V_O with NH added near the interface between amorphous HfO2 and monolayer WSe2, within non-crystalline HfO2, 2.0 Å from interface no. 1
functional: r2SCAN+rVV10
remark: one site in one model; the defect moves or rebonds away from this site; includes a wider rearrangement of the stack; a lower structure may be missing; not checked against measurements
passivation reaction energy (negative if exothermic) exchanging atoms with N2 molecules and H2 molecules (Fermi level at mid-gap of monolayer WSe2): -2.42 eV
passivation reaction energy (negative if exothermic) from NH3, releasing H2 (Fermi level at mid-gap of monolayer WSe2): -1.43 eV

As dangling bond (backed by two Ga and one Al) with added NH2 near the interface of Al2O3 on As-terminated GaAs(001), in GaAs, 1.0 Å from the lower As-terminated GaAs(001)/Al2O3 interface (no. 2)
functional: HSE
remark: one site in one model; the site was built around H, so may be tight; a lower structure may be missing; the passivant also bonds to other atoms; not checked against measurements
E_pass with N2 and H2 molecules, E_F at midgap of GaAs, negative means exothermic: -0.85 eV
passivation reaction energy (negative if exothermic) from NH3, releasing 1/2 H2, Fermi level at mid-gap of GaAs: 0.26 eV